Calculated properties

At the r2SCAN+rVV10 with HSE06 band edges level, Ag3Sn (001) on MgSb2O6 (001), coincidence cell 2 (remark: this method failed a lab check: a barrier's change between two metals on one substrate) shows an n-type Schottky barrier height of 0.723 eV and a p-type Schottky barrier height of 2.55 eV.

At the r2SCAN+rVV10 with HSE06 band edges level, PtSb (10-11) on Li2Te (111) (remark: this method failed a lab check: a barrier's change between two metals on one substrate) shows an n-type Schottky barrier height of 1.77 eV and a p-type Schottky barrier height of 1.15 eV.

At the r2SCAN+rVV10 with HSE06 band edges level, Fe (110) on trigonal Si3N4 (10-10) (remark: this method failed a lab check: a barrier's change between two metals on one substrate) shows an n-type Schottky barrier height of 3.75 eV and a p-type Schottky barrier height of 2.40 eV.

According to r2SCAN+rVV10 with HSE06 band edges, TiSi (110) on Zn2SnO4 (100) [spinel (110)] (remark: this method failed a lab check: a barrier's change between two metals on one substrate) has an n-type Schottky barrier height of 0.0509 eV and a p-type Schottky barrier height of 2.76 eV.

According to r2SCAN+rVV10 with HSE06 band edges, Mg (0001) on cubic ZnS (110) (remark: this method failed a lab check: a barrier's change between two metals on one substrate) has an n-type Schottky barrier height of 1.20 eV and a p-type Schottky barrier height of 2.21 eV. When Mg on ZnS is measured, the Schottky barrier for electrons is 0.82 eV (300 K, n-type).

At the r2SCAN+rVV10 with HSE06 band edges level, Sn (110) on MgO (100), coincidence cell 2 (remark: this method failed a lab check: a barrier's change between two metals on one substrate) shows an n-type Schottky barrier height of 4.24 eV and a p-type Schottky barrier height of 2.46 eV.

At the r2SCAN with HSE06 band edges level, RhSi on an InAs (110) substrate (remark: this method failed a lab check: a barrier's change between two contacts on one III–V crystal; this method failed a lab check: a barrier's change between two nitrides or other such compounds on Si or Ge) shows an n-type Schottky barrier height of -0.391 eV and a p-type Schottky barrier height of 0.640 eV.

According to r2SCAN+rVV10 with HSE06 band edges, VH2 (110) on SrS (100), coincidence cell 2 (remark: this method failed a lab check: a barrier's change between two metals on one substrate) has an n-type Schottky barrier height of 1.03 eV and a p-type Schottky barrier height of 2.39 eV.

According to r2SCAN+rVV10 with HSE06 band edges, Ir(001) on In2O3(110) (bixbyite structure) has an n-type Schottky barrier height of -0.0885 eV.

According to r2SCAN+rVV10 with HSE06 band edges, Fe (110) on AlF3 (10-14) (remark: this method failed a lab check: a barrier's change between two metals on one substrate) has an n-type Schottky barrier height of 3.61 eV and a p-type Schottky barrier height of 7.14 eV.

At the r2SCAN+rVV10 with HSE06 band edges level, PtGe (001) on LiCl (100) (remark: this method failed a lab check: a barrier's change between two metals on one substrate) shows an n-type Schottky barrier height of 3.80 eV and a p-type Schottky barrier height of 4.09 eV.

According to r2SCAN+rVV10 with HSE06 band edges, WN (0001) on InF3 (01-12) (remark: this method failed a lab check: a barrier's change between two metals on one substrate) has an n-type Schottky barrier height of 0.995 eV and a p-type Schottky barrier height of 5.44 eV.

At the r2SCAN+rVV10 with HSE06 band edges level, single-layer HfSe2 contacted by MoSi2 (110) (remark: this method failed a lab check: a barrier's change between two contacts, against spectra) shows an n-type Schottky barrier height of 0.221 eV and a p-type Schottky barrier height of 0.915 eV.

At the r2SCAN+rVV10 with HSE06 band edges level, Hf3Ge2 (110) on zinc-blende BN (110) (remark: this method failed a lab check: a barrier's change between two metals on one substrate) shows an n-type Schottky barrier height of 3.25 eV and a p-type Schottky barrier height of 2.54 eV.

At the r2SCAN+rVV10 with HSE06 band edges level, Ni3S2 (01-12) on InN (11-20) (remark: this method failed a lab check: a barrier's change between two metals on one substrate) shows an n-type Schottky barrier height of -0.542 eV and a p-type Schottky barrier height of 1.23 eV.

According to r2SCAN+rVV10 with HSE06 band edges, single-layer WSi2N4 contacted by IrTe2 (remark: this method failed a lab check: a barrier's change between two contacts, against spectra) has an n-type Schottky barrier height of 1.98 eV and a p-type Schottky barrier height of 0.719 eV.

According to r2SCAN+rVV10 with HSE06 band edges, LuS (100) on AlGaN2 (010) [wurtzite (10-10)], coincidence cell 4 (remark: this method failed a lab check: a barrier's change between two metals on one substrate) has an n-type Schottky barrier height of 1.55 eV and a p-type Schottky barrier height of 2.84 eV.

According to r2SCAN+rVV10 with HSE06 band edges, P63/mmc Hf3Al3C5(0001) on Fm-3m CaS(100) (remark: this method failed a lab check: a barrier's change between two metals on one substrate) has an n-type Schottky barrier height of 0.257 eV and a p-type Schottky barrier height of 3.14 eV.

At the r2SCAN+rVV10 with HSE06 band edges level, Pt (100) on ZnGa2Te4 (100) (remark: this method failed a lab check: a barrier's change between two metals on one substrate) shows an n-type Schottky barrier height of 1.32 eV and a p-type Schottky barrier height of 0.222 eV.

At the r2SCAN+rVV10 with HSE06 band edges level, TaAs (101) on CdF2 (111), coincidence cell 2 (remark: this method failed a lab check: a barrier's change between two metals on one substrate) shows an n-type Schottky barrier height of 0.345 eV and a p-type Schottky barrier height of 4.88 eV.

At the r2SCAN+rVV10 with HSE06 band edges level, PdTe2 (0001) on tetragonal PbTiO3 (100) (remark: this method failed a lab check: a barrier's change between two metals on one substrate) shows an n-type Schottky barrier height of 1.58 eV and a p-type Schottky barrier height of 1.27 eV.

At the r2SCAN+rVV10 with HSE06 band edges level, ErAs (100) on NaBr (100) (remark: this method failed a lab check: a barrier's change between two metals on one substrate; 4f levels left out) shows an n-type Schottky barrier height of 1.37 eV and a p-type Schottky barrier height of 3.97 eV.

According to r2SCAN+rVV10 with HSE06 band edges, Ti (0001) on AlSb (110), coincidence cell 3 (remark: this method failed a lab check: a barrier's change between two metals on one substrate) has an n-type Schottky barrier height of 0.822 eV and a p-type Schottky barrier height of 0.732 eV. Experimentally, Ti on AlSb has a Schottky barrier for holes of 0.53 eV (p-type).

At the r2SCAN+rVV10 with HSE06 band edges level, R-3m Ti8C5(01-12) on Fm-3m NaBr(100) (remark: this method failed a lab check: a barrier's change between two metals on one substrate) shows an n-type Schottky barrier height of 0.918 eV and a p-type Schottky barrier height of 4.42 eV.